Relaxed structures from a DFT study of an adlayer of CN on Al-terminated NiAl(100)

They can include metastable forms and reference structures, such as a clean host or a free molecule. Learned potentials proposed many of the starting structures, and made any amorphous part.

A slab (Al48C10N10Ni36), relaxed in rev-vdW-DF2 with the first 48 atoms held:
104
Lattice="10.3862 0 0 -3.9947 9.5872 0 0 0 25" pbc="T T F"
Al 1.997 0.4 6
Al 5.992 1.198 6
Al -0.399 1.997 6
Al 3.595 2.796 6
Al 7.59 3.595 6
Al 1.198 4.394 6
Al 5.193 5.193 6
Al -1.198 5.992 6
Al 2.796 6.791 6
Al 6.791 7.59 6
Al 0.399 8.389 6
Al 4.394 9.188 6
Ni 0 0 7.44
Ni 3.995 0.799 7.44
Ni 7.989 1.598 7.44
Ni 1.598 2.397 7.44
Ni 5.593 3.196 7.44
Ni -0.799 3.995 7.44
Ni 3.196 4.794 7.44
Ni 7.19 5.593 7.44
Ni 0.799 6.392 7.44
Ni 4.794 7.19 7.44
Ni -1.598 7.989 7.44
Ni 2.397 8.788 7.44
Al 1.997 0.4 8.881
Al 5.992 1.198 8.881
Al -0.399 1.997 8.881
Al 3.595 2.796 8.881
Al 7.59 3.595 8.881
Al 1.198 4.394 8.881
Al 5.193 5.193 8.881
Al -1.198 5.992 8.881
Al 2.796 6.791 8.881
Al 6.791 7.59 8.881
Al 0.399 8.389 8.881
Al 4.394 9.188 8.881
Ni 0 0 10.321
Ni 3.995 0.799 10.321
Ni 7.989 1.598 10.321
Ni 1.598 2.397 10.321
Ni 5.593 3.196 10.321
Ni -0.799 3.995 10.321
Ni 3.196 4.794 10.321
Ni 7.19 5.593 10.321
Ni 0.799 6.392 10.321
Ni 4.794 7.19 10.321
Ni -1.598 7.989 10.321
Ni 2.397 8.788 10.321
Al 1.991 0.379 11.743
Al 5.981 1.214 11.726
Al -0.414 1.956 11.697
Al 3.59 2.829 11.72
Al 7.563 3.588 11.731
Al 5.224 5.194 11.744
Al 2.825 6.804 11.683
Al 0.372 8.407 11.721
Al 4.404 9.205 11.719
Al 1.171 4.418 11.758
Al -1.168 6.006 11.806
Al 6.838 7.523 11.768
Ni 1.564 2.447 13.118
Ni -0.843 3.877 13.114
Ni 3.169 4.833 13.141
Ni 0.945 6.493 13.087
Ni 2.452 8.813 13.147
Ni 3.959 0.868 13.171
Ni 7.938 1.626 13.236
Ni 5.606 3.213 13.207
Ni 4.739 7.219 13.179
Ni 6.385 9.521 13.155
Ni 7.423 5.439 13.428
Ni -1.588 7.924 13.371
Al 2.003 0.395 14.54
Al 5.942 1.173 14.548
Al -0.314 1.896 14.492
Al 3.568 2.814 14.531
Al 5.153 5.236 14.509
Al 6.693 7.559 14.528
Al 0.5 8.479 14.462
C -1.594 4.82 14.611
Al 2.812 6.83 14.588
Al 4.382 9.217 14.579
Al 0.875 4.696 14.727
Al 7.495 3.307 15.172
N -0.789 5.344 15.511
Al -1.378 7.061 15.842
C 2.032 3.798 16.116
C 9.395 2.333 16.302
C 6.137 4.236 16.346
N 3.007 3.179 16.359
N 7.159 7.241 16.397
C 1.697 0.593 16.452
C 5.821 1.286 16.492
N 5.235 4.987 16.479
C 2.625 6.586 16.508
C 0.274 8.307 16.457
C 4.51 9.07 16.505
N 8.577 2.857 16.963
N -0.332 7.822 17.349
N 1.403 0.765 17.569
N 5.64 1.399 17.642
N 2.394 6.284 17.612
C 7.009 7.128 17.591
N 4.694 8.922 17.648

A slab (Al48C12N12Ni36), relaxed in rev-vdW-DF2 with the first 48 atoms held:
108
Lattice="10.3862 0 0 -3.9947 9.5872 0 0 0 25" pbc="T T F"
Al 1.997 0.4 6
Al 5.992 1.198 6
Al -0.399 1.997 6
Al 3.595 2.796 6
Al 7.59 3.595 6
Al 1.198 4.394 6
Al 5.193 5.193 6
Al -1.198 5.992 6
Al 2.796 6.791 6
Al 6.791 7.59 6
Al 0.399 8.389 6
Al 4.394 9.188 6
Ni 0 0 7.44
Ni 3.995 0.799 7.44
Ni 7.989 1.598 7.44
Ni 1.598 2.397 7.44
Ni 5.593 3.196 7.44
Ni -0.799 3.995 7.44
Ni 3.196 4.794 7.44
Ni 7.19 5.593 7.44
Ni 0.799 6.392 7.44
Ni 4.794 7.19 7.44
Ni -1.598 7.989 7.44
Ni 2.397 8.788 7.44
Al 1.997 0.4 8.881
Al 5.992 1.198 8.881
Al -0.399 1.997 8.881
Al 3.595 2.796 8.881
Al 7.59 3.595 8.881
Al 1.198 4.394 8.881
Al 5.193 5.193 8.881
Al -1.198 5.992 8.881
Al 2.796 6.791 8.881
Al 6.791 7.59 8.881
Al 0.399 8.389 8.881
Al 4.394 9.188 8.881
Ni 0 0 10.321
Ni 3.995 0.799 10.321
Ni 7.989 1.598 10.321
Ni 1.598 2.397 10.321
Ni 5.593 3.196 10.321
Ni -0.799 3.995 10.321
Ni 3.196 4.794 10.321
Ni 7.19 5.593 10.321
Ni 0.799 6.392 10.321
Ni 4.794 7.19 10.321
Ni -1.598 7.989 10.321
Ni 2.397 8.788 10.321
Al 5.965 1.185 11.735
Al -0.423 1.979 11.735
Al 3.571 2.824 11.722
Al 7.576 3.586 11.729
Al 1.214 4.393 11.725
Al 5.199 5.179 11.744
Al -1.159 6.021 11.732
Al 2.825 6.746 11.74
Al 6.844 7.622 11.72
Al 4.396 9.194 11.717
Al 1.969 0.383 11.759
Al 0.374 8.391 11.775
Ni 2.409 8.705 12.995
Ni 3.906 0.87 13.103
Ni 5.571 3.148 13.104
Ni -0.823 3.952 13.135
Ni 7.251 5.633 13.076
Ni 4.928 7.193 13.088
Ni 10.293 0.003 13.205
Ni 7.96 1.577 13.188
Ni 1.526 2.355 13.171
Ni 0.846 6.33 13.184
Ni 3.225 4.884 13.274
Ni -1.487 8.08 13.36
Al 3.497 2.859 14.513
Al 1.125 4.333 14.507
Al -1.184 5.965 14.519
Al 7.574 3.677 14.625
Al 6.849 7.594 14.552
Al 5.977 1.365 14.687
Al 5.139 5.331 14.7
Al 4.394 9.069 14.722
Al 1.801 0.54 14.78
Al -0.578 2.044 14.75
N 2.692 8.094 14.855
C 1.744 9.032 14.935
Al -0.103 8.397 15.345
Al 2.493 6.362 15.61
N 6.43 4.56 15.887
N 0.492 1.277 16.145
N 8.561 2.745 16.07
C 4.494 2.381 16.172
N 4.172 6.002 16.349
C 1.589 4.131 16.401
C -1.193 5.671 16.441
C 2.84 0.192 16.497
C 6.873 7.657 16.485
N 5.474 1.866 16.585
C 4.265 9.327 16.651
C 0.714 7.397 16.866
C 6.483 4.555 17.108
C 8.223 2.828 17.227
C 0.38 1.276 17.346
N 1.668 6.868 17.297
N 2.06 3.828 17.431
C 4.576 5.735 17.457
N -0.689 9.54 17.547
N -1.19 5.428 17.583
N 6.924 7.746 17.647
N 3.894 9.367 17.756

A slab (Al48C12N12Ni36), relaxed in rev-vdW-DF2 with the first 48 atoms held:
108
Lattice="10.3862 0 0 -3.9947 9.5872 0 0 0 25" pbc="T T F"
Al 1.997 0.4 6
Al 5.992 1.198 6
Al -0.399 1.997 6
Al 3.595 2.796 6
Al 7.59 3.595 6
Al 1.198 4.394 6
Al 5.193 5.193 6
Al -1.198 5.992 6
Al 2.796 6.791 6
Al 6.791 7.59 6
Al 0.399 8.389 6
Al 4.394 9.188 6
Ni 0 0 7.44
Ni 3.995 0.799 7.44
Ni 7.989 1.598 7.44
Ni 1.598 2.397 7.44
Ni 5.593 3.196 7.44
Ni -0.799 3.995 7.44
Ni 3.196 4.794 7.44
Ni 7.19 5.593 7.44
Ni 0.799 6.392 7.44
Ni 4.794 7.19 7.44
Ni -1.598 7.989 7.44
Ni 2.397 8.788 7.44
Al 1.997 0.4 8.881
Al 5.992 1.198 8.881
Al -0.399 1.997 8.881
Al 3.595 2.796 8.881
Al 7.59 3.595 8.881
Al 1.198 4.394 8.881
Al 5.193 5.193 8.881
Al -1.198 5.992 8.881
Al 2.796 6.791 8.881
Al 6.791 7.59 8.881
Al 0.399 8.389 8.881
Al 4.394 9.188 8.881
Ni 0 0 10.321
Ni 3.995 0.799 10.321
Ni 7.989 1.598 10.321
Ni 1.598 2.397 10.321
Ni 5.593 3.196 10.321
Ni -0.799 3.995 10.321
Ni 3.196 4.794 10.321
Ni 7.19 5.593 10.321
Ni 0.799 6.392 10.321
Ni 4.794 7.19 10.321
Ni -1.598 7.989 10.321
Ni 2.397 8.788 10.321
Al 5.944 1.165 11.737
Al -0.406 1.992 11.718
Al 7.646 3.595 11.682
Al 1.179 4.414 11.715
Al -1.193 5.99 11.727
Al 2.802 6.794 11.725
Al 6.769 7.56 11.725
Al 0.388 8.418 11.728
Al 4.399 9.164 11.717
Al 2.038 0.436 11.767
Al 3.575 2.831 11.754
Al 5.195 5.166 11.833
Ni 10.379 0.008 13.111
Ni 5.873 3.098 13.118
Ni 7.999 1.575 13.161
Ni 1.467 2.439 13.173
Ni -0.817 3.963 13.166
Ni 3.018 4.89 13.221
Ni 7.243 5.521 13.152
Ni 0.797 6.484 13.196
Ni -1.617 7.963 13.176
Ni 2.418 8.804 13.162
Ni 4.757 7.132 13.267
Ni 3.855 1.694 13.891
C 4.371 3.545 14.044
Al 2.018 0.388 14.528
Al 1.032 4.463 14.528
Al 6.789 7.545 14.466
Al 0.329 8.656 14.512
Al 4.419 9.164 14.522
Al 6.077 1.153 14.638
Al -1.21 6.053 14.568
Al 2.633 6.954 14.614
Al -0.455 1.954 14.719
Al 7.649 3.608 14.765
N 3.952 4.359 14.991
Al 4.936 5.915 15.703
Al 3.133 2.864 15.963
C 0.641 0.996 16.142
C 8.813 2.951 16.291
N 1.52 4.001 16.302
C 6.51 4.2 16.309
N 6.442 7.247 16.292
N 0.629 8.373 16.301
N 4.447 9.345 16.328
N 3.246 6.592 16.389
N 1.569 0.347 16.499
C 6.139 1.481 16.54
C -1.169 5.939 16.496
N 5.706 4.718 16.992
N -1.036 2.664 17.293
C 0.98 8.166 17.416
C 1.264 4.223 17.468
C 6.612 7.473 17.464
C 4.509 9.36 17.515
C 3.064 6.758 17.584
N 6.237 1.739 17.674
N -1.178 5.837 17.659
C 3.428 2.304 17.767
N 3.366 1.98 18.885

A slab (Al48C12N12Ni36), relaxed in rev-vdW-DF2 with the first 48 atoms held:
108
Lattice="10.3862 0 0 -3.9947 9.5872 0 0 0 25" pbc="T T F"
Al 1.997 0.4 6
Al 5.992 1.198 6
Al -0.399 1.997 6
Al 3.595 2.796 6
Al 7.59 3.595 6
Al 1.198 4.394 6
Al 5.193 5.193 6
Al -1.198 5.992 6
Al 2.796 6.791 6
Al 6.791 7.59 6
Al 0.399 8.389 6
Al 4.394 9.188 6
Ni 0 0 7.44
Ni 3.995 0.799 7.44
Ni 7.989 1.598 7.44
Ni 1.598 2.397 7.44
Ni 5.593 3.196 7.44
Ni -0.799 3.995 7.44
Ni 3.196 4.794 7.44
Ni 7.19 5.593 7.44
Ni 0.799 6.392 7.44
Ni 4.794 7.19 7.44
Ni -1.598 7.989 7.44
Ni 2.397 8.788 7.44
Al 1.997 0.4 8.881
Al 5.992 1.198 8.881
Al -0.399 1.997 8.881
Al 3.595 2.796 8.881
Al 7.59 3.595 8.881
Al 1.198 4.394 8.881
Al 5.193 5.193 8.881
Al -1.198 5.992 8.881
Al 2.796 6.791 8.881
Al 6.791 7.59 8.881
Al 0.399 8.389 8.881
Al 4.394 9.188 8.881
Ni 0 0 10.321
Ni 3.995 0.799 10.321
Ni 7.989 1.598 10.321
Ni 1.598 2.397 10.321
Ni 5.593 3.196 10.321
Ni -0.799 3.995 10.321
Ni 3.196 4.794 10.321
Ni 7.19 5.593 10.321
Ni 0.799 6.392 10.321
Ni 4.794 7.19 10.321
Ni -1.598 7.989 10.321
Ni 2.397 8.788 10.321
Al 1.993 0.403 11.746
Al 5.988 1.189 11.729
Al -0.407 2.002 11.745
Al 3.594 2.789 11.719
Al 7.589 3.596 11.749
Al 1.194 4.395 11.721
Al 5.199 5.189 11.742
Al -1.191 6 11.729
Al 2.805 6.786 11.744
Al 6.797 7.594 11.719
Al 0.403 8.387 11.75
Al 4.391 9.191 11.722
Ni -0.001 0.011 13.149
Ni 1.587 2.393 13.149
Ni 5.597 3.19 13.149
Ni 3.202 4.779 13.127
Ni 7.198 5.59 13.149
Ni 4.81 7.19 13.127
Ni 3.979 0.789 13.162
Ni 7.979 1.603 13.156
Ni -0.808 4.003 13.156
Ni 0.837 6.394 13.162
Ni -1.595 8.008 13.162
Ni 2.408 8.752 13.163
Al 3.593 2.792 14.543
Al 1.2 4.396 14.545
Al 6.793 7.592 14.544
Al 4.393 9.187 14.545
Al 5.973 1.172 14.557
Al -1.181 6.021 14.556
Al -0.494 2.061 14.746
Al 5.159 5.215 14.708
Al 0.259 8.483 14.717
Al 1.883 0.474 14.781
Al 7.521 3.641 14.777
Al 2.725 6.839 14.787
N 3.947 6.024 16.005
N 0.668 1.283 16.079
N 8.677 2.87 16.078
N 6.334 4.434 16.065
C 1.316 7.774 16.209
C -1.061 9.367 16.313
C 6.001 1.286 16.473
C 3.544 2.793 16.46
C 1.181 4.44 16.461
C -1.275 5.952 16.471
C 6.778 7.644 16.46
C 4.341 9.181 16.461
N 1.926 7.364 17.125
C 4.138 5.898 17.203
C 0.496 1.396 17.276
C 8.892 2.724 17.264
C 6.129 4.573 17.254
N -0.646 9.096 17.374
N 6.106 1.512 17.611
N 3.484 2.785 17.623
N 1.159 4.48 17.625
N -1.442 5.773 17.611
N 6.77 7.715 17.623
N 4.289 9.176 17.625

A slab (Al48C12N12Ni36), relaxed in rev-vdW-DF2 with the first 48 atoms held:
108
Lattice="10.3862 0 0 -3.9947 9.5872 0 0 0 25" pbc="T T F"
Al 1.997 0.4 6
Al 5.992 1.198 6
Al -0.399 1.997 6
Al 3.595 2.796 6
Al 7.59 3.595 6
Al 1.198 4.394 6
Al 5.193 5.193 6
Al -1.198 5.992 6
Al 2.796 6.791 6
Al 6.791 7.59 6
Al 0.399 8.389 6
Al 4.394 9.188 6
Ni 0 0 7.44
Ni 3.995 0.799 7.44
Ni 7.989 1.598 7.44
Ni 1.598 2.397 7.44
Ni 5.593 3.196 7.44
Ni -0.799 3.995 7.44
Ni 3.196 4.794 7.44
Ni 7.19 5.593 7.44
Ni 0.799 6.392 7.44
Ni 4.794 7.19 7.44
Ni -1.598 7.989 7.44
Ni 2.397 8.788 7.44
Al 1.997 0.4 8.881
Al 5.992 1.198 8.881
Al -0.399 1.997 8.881
Al 3.595 2.796 8.881
Al 7.59 3.595 8.881
Al 1.198 4.394 8.881
Al 5.193 5.193 8.881
Al -1.198 5.992 8.881
Al 2.796 6.791 8.881
Al 6.791 7.59 8.881
Al 0.399 8.389 8.881
Al 4.394 9.188 8.881
Ni 0 0 10.321
Ni 3.995 0.799 10.321
Ni 7.989 1.598 10.321
Ni 1.598 2.397 10.321
Ni 5.593 3.196 10.321
Ni -0.799 3.995 10.321
Ni 3.196 4.794 10.321
Ni 7.19 5.593 10.321
Ni 0.799 6.392 10.321
Ni 4.794 7.19 10.321
Ni -1.598 7.989 10.321
Ni 2.397 8.788 10.321
Al 5.965 1.19 11.694
Al 3.581 2.796 11.699
Al 5.226 5.19 11.72
Al -1.192 6.024 11.696
Al 2.783 6.771 11.73
Al 6.824 7.607 11.722
Al 0.398 8.389 11.736
Al 4.41 9.145 11.669
Al 2.019 0.385 11.799
Al 7.579 3.569 11.801
Al 1.161 4.4 11.757
Al -0.419 2.07 11.853
Ni 7.913 1.401 13.02
Ni 0.017 0.02 13.12
Ni 1.664 2.4 13.139
Ni 5.486 3.155 13.11
Ni 3.19 4.772 13.147
Ni 4.825 7.212 13.092
Ni 4.048 0.835 13.162
Ni 0.757 6.399 13.234
Ni -1.527 7.93 13.169
Ni 2.373 8.738 13.17
Ni -0.934 4.249 13.326
Ni 7.27 5.668 13.263
Al 5.162 5.265 14.434
Al 4.42 9.151 14.509
Al 6.065 1.177 14.568
Al 3.564 2.776 14.625
Al 1.167 4.324 14.561
C 7.87 4.493 14.556
Al 2.77 6.784 14.56
Al 6.849 7.733 14.556
Al 0.383 8.539 14.587
Al 8.851 2.482 14.795
Al 1.099 1.012 15.016
Al -1.006 6.216 15.032
N 7.538 3.706 15.507
N -0.374 1.825 16.14
N 5.566 5.822 16.16
N 2.872 6.537 16.347
C 2.431 0.837 16.423
C -3.019 7.918 16.426
C 0.307 7.957 16.44
C 4.515 8.931 16.432
C 6.605 1.287 16.534
C 4.214 3.172 16.455
C 1.349 4.113 16.486
C -1.319 5.393 16.901
N 3.279 0.833 17.226
C 5.981 5.617 17.236
C -0.487 1.854 17.344
N 4.944 3.379 17.345
Al 6.887 3.8 17.366
N 7.011 1.879 17.464
C 3.011 6.375 17.514
N 0.179 7.434 17.479
N 1.483 3.842 17.613
N -2.742 7.988 17.559
N 4.619 8.797 17.585
N -1.824 4.723 17.723

A slab (Al48C13N13Ni36), relaxed in rev-vdW-DF2 with the first 48 atoms held:
110
Lattice="10.3862 0 0 -3.9947 9.5872 0 0 0 25" pbc="T T F"
Al 1.997 0.4 6
Al 5.992 1.198 6
Al -0.399 1.997 6
Al 3.595 2.796 6
Al 7.59 3.595 6
Al 1.198 4.394 6
Al 5.193 5.193 6
Al -1.198 5.992 6
Al 2.796 6.791 6
Al 6.791 7.59 6
Al 0.399 8.389 6
Al 4.394 9.188 6
Ni 0 0 7.44
Ni 3.995 0.799 7.44
Ni 7.989 1.598 7.44
Ni 1.598 2.397 7.44
Ni 5.593 3.196 7.44
Ni -0.799 3.995 7.44
Ni 3.196 4.794 7.44
Ni 7.19 5.593 7.44
Ni 0.799 6.392 7.44
Ni 4.794 7.19 7.44
Ni -1.598 7.989 7.44
Ni 2.397 8.788 7.44
Al 1.997 0.4 8.881
Al 5.992 1.198 8.881
Al -0.399 1.997 8.881
Al 3.595 2.796 8.881
Al 7.59 3.595 8.881
Al 1.198 4.394 8.881
Al 5.193 5.193 8.881
Al -1.198 5.992 8.881
Al 2.796 6.791 8.881
Al 6.791 7.59 8.881
Al 0.399 8.389 8.881
Al 4.394 9.188 8.881
Ni 0 0 10.321
Ni 3.995 0.799 10.321
Ni 7.989 1.598 10.321
Ni 1.598 2.397 10.321
Ni 5.593 3.196 10.321
Ni -0.799 3.995 10.321
Ni 3.196 4.794 10.321
Ni 7.19 5.593 10.321
Ni 0.799 6.392 10.321
Ni 4.794 7.19 10.321
Ni -1.598 7.989 10.321
Ni 2.397 8.788 10.321
Al 5.986 1.181 11.745
Al 7.591 3.579 11.682
Al 5.165 5.158 11.738
Al -1.225 5.99 11.7
Al 2.794 6.823 11.686
Al 0.396 8.442 11.718
Al 4.428 9.182 11.722
Al -0.333 1.992 11.76
Al 1.191 4.336 11.752
Al 6.792 7.59 11.818
Al 2.08 0.477 11.884
Al 3.514 2.79 11.87
Ni 0.79 6.384 13.038
Ni 5.649 3.152 13.136
Ni -0.849 3.974 13.094
Ni 3.09 4.929 13.119
Ni 7.14 5.514 13.126
Ni 4.756 7.119 13.108
Ni -1.524 7.938 13.11
Ni 0.037 0.04 13.203
Ni 8.046 1.597 13.2
Ni 2.467 8.827 13.195
Ni 4.131 1.096 13.662
Ni 1.757 1.9 14.154
Al 0.529 8.297 14.419
Al 7.597 3.632 14.532
Al -1.281 5.997 14.499
Al 2.799 6.797 14.538
Al 4.493 9.067 14.53
Al 1.018 4.458 14.607
Al -0.541 2.067 14.695
C 4.691 2.612 14.695
Al 5.044 5.07 14.663
C 0.911 0.205 14.807
Al 6.283 1.101 14.755
Al 2.985 0.425 15.616
N 4.338 3.46 15.609
N -2.642 9.029 15.751
N -0.13 5.438 15.866
N 5.677 6.027 16.144
Al 2.643 3.084 16.334
N 0.212 8.579 16.296
C 7.543 3.881 16.468
C 2.857 6.928 16.483
C 4.824 9.163 16.517
C -0.479 2.247 16.649
C 6.354 1.135 16.704
C 6.29 6.737 16.827
C -0.078 5.574 17.24
N 2.673 1.453 17.444
Al -3.129 8.386 17.469
C 0.503 8.525 17.467
N 5.466 9.068 17.494
N 7.543 4.182 17.595
N 2.934 7.067 17.64
N 1.989 4.239 17.675
N -0.259 2.316 17.793
C 1.018 4.899 17.783
C 1.994 0.587 17.913
N 6.292 1.152 17.869
C -1.021 6.369 17.889
N -1.838 7.165 18.185

A slab (Al48C13N13Ni36), relaxed in rev-vdW-DF2 with the first 48 atoms held:
110
Lattice="10.3862 0 0 -3.9947 9.5872 0 0 0 25" pbc="T T F"
Al 1.997 0.4 6
Al 5.992 1.198 6
Al -0.399 1.997 6
Al 3.595 2.796 6
Al 7.59 3.595 6
Al 1.198 4.394 6
Al 5.193 5.193 6
Al -1.198 5.992 6
Al 2.796 6.791 6
Al 6.791 7.59 6
Al 0.399 8.389 6
Al 4.394 9.188 6
Ni 0 0 7.44
Ni 3.995 0.799 7.44
Ni 7.989 1.598 7.44
Ni 1.598 2.397 7.44
Ni 5.593 3.196 7.44
Ni -0.799 3.995 7.44
Ni 3.196 4.794 7.44
Ni 7.19 5.593 7.44
Ni 0.799 6.392 7.44
Ni 4.794 7.19 7.44
Ni -1.598 7.989 7.44
Ni 2.397 8.788 7.44
Al 1.997 0.4 8.881
Al 5.992 1.198 8.881
Al -0.399 1.997 8.881
Al 3.595 2.796 8.881
Al 7.59 3.595 8.881
Al 1.198 4.394 8.881
Al 5.193 5.193 8.881
Al -1.198 5.992 8.881
Al 2.796 6.791 8.881
Al 6.791 7.59 8.881
Al 0.399 8.389 8.881
Al 4.394 9.188 8.881
Ni 0 0 10.321
Ni 3.995 0.799 10.321
Ni 7.989 1.598 10.321
Ni 1.598 2.397 10.321
Ni 5.593 3.196 10.321
Ni -0.799 3.995 10.321
Ni 3.196 4.794 10.321
Ni 7.19 5.593 10.321
Ni 0.799 6.392 10.321
Ni 4.794 7.19 10.321
Ni -1.598 7.989 10.321
Ni 2.397 8.788 10.321
Al 6.039 1.151 11.695
Al -0.333 1.956 11.738
Al 7.667 3.588 11.667
Al 1.2 4.389 11.731
Al 5.178 5.168 11.738
Al -1.225 6.029 11.746
Al 2.747 6.865 11.722
Al 6.736 7.519 11.748
Al 4.398 9.149 11.748
Al 2.03 0.455 11.813
Al 3.51 2.845 11.813
Al 0.323 8.457 11.763
Ni 5.785 3.133 13.015
Ni 3.12 5.006 13.111
Ni 8.099 1.55 13.19
Ni -0.779 3.953 13.151
Ni 7.14 5.464 13.185
Ni 0.71 6.59 13.239
Ni 4.736 7.096 13.197
Ni -1.871 7.981 13.291
Ni 2.247 8.818 13.267
Ni 6.371 9.346 13.295
Ni 4.22 1.151 13.351
Ni 1.98 0.797 14.254
C 4.682 2.646 14.422
Al 1.143 4.504 14.398
Al -0.197 1.971 14.483
Al 7.698 3.565 14.548
Al -1.222 5.964 14.472
Al 4.363 9.111 14.514
Al 2.731 6.855 14.618
Al 0.046 8.671 14.609
Al 6.215 1.154 14.705
Al 5.184 5.195 14.728
C -2.909 8.829 14.882
N 4.197 3.535 15.242
Al 2.682 2.534 15.727
N -3.019 8.432 16.084
N 1.5 4.084 16.276
C -1.487 5.915 16.431
C -0.103 1.673 16.465
C 7.776 3.31 16.483
N -0.379 8.767 16.512
C 4.537 8.787 16.467
C 6.185 0.914 16.642
N 2.566 6.795 16.552
N 5.551 5.706 16.737
C 1.603 7.477 16.804
Al 2.072 0.086 17.211
C 0.526 8.17 17.218
N -2.193 6.148 17.329
N 0.422 1.183 17.394
C 1.188 4.382 17.396
Al 6.598 7.234 17.387
N 4.986 8.288 17.424
N 3.052 1.79 17.512
C 4.986 4.974 17.505
N 8.005 3.162 17.618
N 6.155 0.597 17.767
C 3.558 2.126 18.547
C -2.424 8.659 18.898
N -3.218 7.843 19.175

A slab (Al48C13N13Ni36), relaxed in rev-vdW-DF2 with the first 48 atoms held:
110
Lattice="10.3862 0 0 -3.9947 9.5872 0 0 0 25" pbc="T T F"
Al 1.997 0.4 6
Al 5.992 1.198 6
Al -0.399 1.997 6
Al 3.595 2.796 6
Al 7.59 3.595 6
Al 1.198 4.394 6
Al 5.193 5.193 6
Al -1.198 5.992 6
Al 2.796 6.791 6
Al 6.791 7.59 6
Al 0.399 8.389 6
Al 4.394 9.188 6
Ni 0 0 7.44
Ni 3.995 0.799 7.44
Ni 7.989 1.598 7.44
Ni 1.598 2.397 7.44
Ni 5.593 3.196 7.44
Ni -0.799 3.995 7.44
Ni 3.196 4.794 7.44
Ni 7.19 5.593 7.44
Ni 0.799 6.392 7.44
Ni 4.794 7.19 7.44
Ni -1.598 7.989 7.44
Ni 2.397 8.788 7.44
Al 1.997 0.4 8.881
Al 5.992 1.198 8.881
Al -0.399 1.997 8.881
Al 3.595 2.796 8.881
Al 7.59 3.595 8.881
Al 1.198 4.394 8.881
Al 5.193 5.193 8.881
Al -1.198 5.992 8.881
Al 2.796 6.791 8.881
Al 6.791 7.59 8.881
Al 0.399 8.389 8.881
Al 4.394 9.188 8.881
Ni 0 0 10.321
Ni 3.995 0.799 10.321
Ni 7.989 1.598 10.321
Ni 1.598 2.397 10.321
Ni 5.593 3.196 10.321
Ni -0.799 3.995 10.321
Ni 3.196 4.794 10.321
Ni 7.19 5.593 10.321
Ni 0.799 6.392 10.321
Ni 4.794 7.19 10.321
Ni -1.598 7.989 10.321
Ni 2.397 8.788 10.321
Al 6.015 1.171 11.739
Al -0.335 1.948 11.743
Al 7.663 3.57 11.677
Al 1.205 4.393 11.727
Al 5.175 5.195 11.716
Al -1.212 6.02 11.746
Al 2.75 6.862 11.729
Al 6.749 7.523 11.743
Al 4.403 9.152 11.75
Al 2.036 0.444 11.797
Al 3.5 2.82 11.85
Al 0.34 8.469 11.774
Ni 5.724 3.228 12.971
Ni 3.153 4.981 13.115
Ni 8.09 1.509 13.224
Ni -0.779 3.926 13.153
Ni 7.153 5.465 13.178
Ni 0.73 6.609 13.246
Ni 4.749 7.106 13.196
Ni -1.836 7.967 13.281
Ni 2.296 8.844 13.293
Ni 6.41 9.341 13.301
Ni 4.274 1.239 13.51
Ni 2.006 0.809 14.221
Al 1.17 4.481 14.377
Al -0.207 1.963 14.484
Al 7.661 3.54 14.53
Al -1.199 5.937 14.468
Al 4.422 9.083 14.534
C 5.041 2.67 14.62
Al 2.749 6.841 14.615
Al 0.074 8.681 14.607
Al 5.235 5.28 14.762
Al 6.274 1.077 14.889
C -2.848 8.83 14.878
N 4.407 3.595 15.311
Al 2.867 2.553 15.596
N -2.937 8.46 16.089
N 1.611 4.038 16.222
C -1.442 5.901 16.43
C -0.038 1.692 16.46
C 7.741 3.312 16.468
N -0.314 8.756 16.516
C 4.609 8.793 16.491
N 2.622 6.769 16.552
C 6.321 0.756 16.823
N 5.624 5.773 16.767
C 1.654 7.447 16.804
Al 2.165 0.123 17.211
C 0.58 8.143 17.22
C 1.314 4.346 17.343
N -2.117 6.161 17.343
N 0.526 1.219 17.374
N 3.182 1.804 17.415
Al 6.689 7.275 17.415
C 5.072 5.043 17.547
N 5.08 8.33 17.455
N 7.979 3.161 17.601
N 6.278 0.477 17.957
C 3.68 2.15 18.451
C -2.316 8.708 18.906
N -3.104 7.89 19.19
